First-principles data

SrCa$_{3}$Ag$_{3}$Pd [Pmm2] by SOGGA (remark: doubtful: it includes the strain energy of another functional's geometry) → energy of mixing from SrCa3Pd4 and SrCa3Ag4 in the P4/mmm structure -3.434 meV/atom